Task: estimate the r²SCAN+D4 result for the (001) facet of orthorhombic indium monosulfide (space group Pnnm) (7.9 Å film).
Answer: ionization potential 5.7 eV

Q: What does PBE+D3 give for a neutral Ga vacancy (site 3 of 3) in a sheet of GaTe (36-atom cell) (remark: doubtful)?
A: The total spin magnetic moment of the cell is 0.000 μ_B and the maximum spin magnetic moment on a single atom is 0.000 μ_B.